DFT results

We ran r2SCAN+rVV10 on a free-standing Hf0.5Zr0.5O2 slab (parent phase: monoclinic P21/c, orientation: (-111), cation layers: 8) (alternating Hf/Zr atomic layers, clean surfaces) (remark: not checked against measurements) and found that its layer-averaged bond length for cation layer 1 (layer 1 at the face with the higher vacuum level) is 2.115 Å, its layer-averaged bond length for cation layer 2 (layer 1 at the face with the higher vacuum level) is 2.134 Å, its layer-averaged bond length for cation layer 3 (layer 1 at the face with the higher vacuum level) is 2.134 Å, its layer-averaged bond length for cation layer 4 (layer 1 at the face with the higher vacuum level) is 2.134 Å, its layer-averaged bond length for cation layer 5 (layer 1 at the face with the higher vacuum level) is 2.134 Å and its layer-averaged bond length for cation layer 6 (layer 1 at the face with the higher vacuum level) is 2.133 Å.

We ran r2SCAN+rVV10 on an unsupported 2-cation-layer ZrO2 (211) slab cleaved from the antipolar Pbca phase (Miller indices referred to a 10.1 × 5.3 × 5.1 Å cell, clean surface) (remark: not checked against measurements; it may have no barrier to the lower form; only metastable) and found that its mean bond length in cation plane 1 from each surface, averaged over both sides is 2.122 Å.

We ran r2SCAN+rVV10 on an unsupported 7-cation-layer HfO2 (100) slab cleaved from the antipolar Pbca phase (Miller indices referred to a 10.0 × 5.2 × 5.0 Å cell, clean surface) (remark: not checked against measurements) and found that its layer-averaged bond length for cation layer 1 (layer 1 at the face with the higher vacuum level) is 2.075 Å, its layer-averaged bond length for cation layer 2 (layer 1 at the face with the higher vacuum level) is 2.128 Å, its layer-averaged bond length for cation layer 3 (layer 1 at the face with the higher vacuum level) is 2.134 Å, its layer-averaged bond length for cation layer 4 (layer 1 at the face with the higher vacuum level) is 2.133 Å, its layer-averaged bond length for cation layer 5 (layer 1 at the face with the higher vacuum level) is 2.130 Å and its layer-averaged bond length for cation layer 6 (layer 1 at the face with the higher vacuum level) is 2.137 Å.